DFT results

Mg14GeO13 in R-3m, rhombohedral by r²SCAN → energy width ΔE of the transparent range above the lowest plasmon resonance 0.12 eV, photon-energy span of the hyperbolic band 1.32 eV, metric chroma (C*) 37, CIE 1976 lightness (L*) 53, CIELAB a* -2, colour coordinate b* 37
Mg13GeO12 in R-3m, rhombohedral by r²SCAN → energy width ΔE of the transparent range above the lowest plasmon resonance 0.10 eV, photon-energy span of the hyperbolic band 1.34 eV, metric chroma (C*) 38, CIE 1976 lightness (L*) 55, CIELAB a* -5, colour coordinate b* 37
K2GeH2 in P-1, triclinic by r²SCAN → energy width ΔE of the transparent range above the lowest plasmon resonance 1.84 eV, photon-energy span of the hyperbolic band 0.25 eV, metric chroma (C*) 15, CIE 1976 lightness (L*) 34, CIELAB a* 14, colour coordinate b* -4
Mg3TiO4 in Pm-3m by r²SCAN → energy width ΔE of the transparent range above the lowest plasmon resonance 4.30 eV, metric chroma (C*) 31, CIE 1976 lightness (L*) 45, CIELAB a* 30, colour coordinate b* -6, minimum plasma frequency over polarization directions 0.23 eV